First-principles data

With PET-OMAD-S+D3(BJ) (machine-learned potential), we obtain for PbHgSeTe [P63mc] a modulus of rigidity (Hill average) of 7.69 GPa, a VRH Young's modulus of 20.93 GPa, a c11 of 41.18 GPa, a c12 of 20.40 GPa, a c13 of 13.38 GPa and a c33 of 49.29 GPa. Calculations on 1T-SnSe2 [P-3m1] with rev-vdW-DF2 (remark: without LO-TO splitting) yield a highest optical phonon frequency at Γ of 229 1/cm.